{"formula": "NiCu2", "sg": "I4/mmm", "xc": "EAM (force field)", "volume per atom [A^3/atom]": 11.5}
{"formula": "TlAlSb2", "sg": "P-4m2", "xc": "PBEsol", "volume per atom [A^3/atom]": 32.8}